crystal, space group, theory, CIELAB lightness, colour parameter a*, yellowness (b*), metric chroma C*ab
rhombohedral BaGa, No. 166, r2SCAN+rVV10, 73, 4, 3, 4